Computed values

Compound; Symmetry; Case; Method; Remark; Result
AlZnRhIr; F-43m, No. 216; -; PET-OMAD-S (machine-learned potential); -; "longitudinal speed of sound in a polycrystal 5.306 km/s; transverse speed of sound in a polycrystal 2.871 km/s; elastic Debye temperature 403.4 K"
In2PAs; R3, No. 146; -; DFT-HSE06; -; theoretical gap between filled and empty levels 0.088 eV
CaLa2Te3; P-3m1; -; DFT-PBEsol; -; "elastic constant C33 70.28 GPa; elastic constant C44 43.87 GPa; Poisson's ratio (Hill average) 0.294; longitudinal speed of sound in a polycrystal 3.752 km/s; transverse speed of sound in a polycrystal 2.028 km/s; elastic Debye temperature 212.0 K"
Bi2Sn2KRb; P3m1, No. 156; Sb on the Bi site (site 2 of 2), substituted fraction x = 1/8; r2SCAN+SOC; -; substitution energy -0.26 eV
AuPd4; Immm, No. 71; (001)-oriented surface, 20.8 Å thin film; DFT-PBEsol; -; surface energy 2.06 J/m²
Cu4Ni; I4/m, No. 87; (110)-oriented surface, 4.0 Å thin film; r2SCAN+rVV10; -; work function 4.54 eV
CuMg2; Fddd, No. 70; (010)-oriented surface, 8.9 Å thin film; DFT-r2SCAN; -; work function 3.77 eV
AlCuPdRh; F-43m, No. 216; neutral antisite Rh on the Pd sublattice, 32-atom supercell, elemental reference states; DFT-HSE06; doubtful: it includes the strain energy of another functional's geometry; formation energy 0.44 eV
Sc2SbTe; R3m, No. 160; (11-20)-oriented surface, 8.1 Å thin film; DFT-PBEsol; -; work function 3.87 eV
Ni2Ge3O8; C2/m, No. 12; (110)-oriented surface, 14.6 Å thin film; DFT-HSE06; -; largest spin moment on one atom 1.743 μB
InTaO4; C2/m; -; DFT-PBEsol; -; formation energy -2.40 eV per atom
Nb2PtS4Se2; C2/m, No. 12; freestanding sheet, 1-layer slab; r2SCAN+SOC; -; work function 5.36 eV
HfGe2; Cmcm, No. 63; (100)-oriented surface, 3.8 Å thin film; DFT-HSE06; doubtful; density of states within about 0.2 eV of the Fermi level 0.300 states/eV per atom
Sr2SbBr; I4_1/amd, No. 141; (101)-oriented surface, 5.8 Å thin film; DFT-r2SCAN; -; ionization energy 3.15 eV
Ru6YP4; P-6m2, No. 187; neutral antisite P on the Ru sublattice (11-fold site), calculated in a cell of 33 atoms; HSE12s; -; density of states within about 0.4 eV of the Fermi level 0.258 states/eV per atom
Pb3MgS2Se2; R-3m, No. 166; (10-10)-oriented surface, 5.9 Å thin film; AM05; doubtful: it includes the strain energy of another functional's geometry; surface energy 0.47 J/m²
Bi2Te3-type In2Te3; R-3m, No. 166; Sn on the In site, substituted fraction x = 1/14; rVV10; -; density of states within about 0.4 eV of the Fermi level 0.402 states/eV per atom
Fe3Y2Si; P6_3/mmc, No. 194; (10-10)-oriented surface, 4.4 Å thin film; DFT-PBEsol; -; surface energy 1.48 J/m²
Ga3TeSeS; Cm; sheet, 1 layer; HISS+SOC; doubtful; electron affinity 3.34 eV
AgPd8; -; film with its surfaces parallel to the (100) planes, ≈8-Å-thick layer, film plane {110} in the underlying cubic frame, outermost Pd exchanged for Co; DFT (LDA); -; work function 4.21 eV
AlCd2AgSe4; I-42m, No. 121; (100)-oriented surface, 9.0 Å thin film; DFT (LDA); doubtful: it includes the strain energy of another functional's geometry; surface energy 0.68 J/m²
WRb2ClI2Br3; Fmm2, No. 42; -; DFT-PBEsol; -; "density of states within about 0.4 eV of the Fermi level 0.777 states/eV per atom; highest zone-centre vibration of the computed cell 304.7 cm⁻¹"
NbTi3C2N2; Pm, No. 6; W on the Nb site (next to 4 C and 2 N), substituted fraction x = 1/4; SCAN+rVV10; -; density of states within about 0.4 eV of the Fermi level 0.342 states/eV per atom
VHf5C2N4; P3m1, No. 156; neutral antisite N on the C sublattice (next to 3 Hf and 3 V), 48-atom supercell, elemental reference states; DFT-r2SCAN; doubtful: the cells may differ in a second way, such as a distortion that only some of them made, so their differences needn't come from the stated change; formation energy -1.98 eV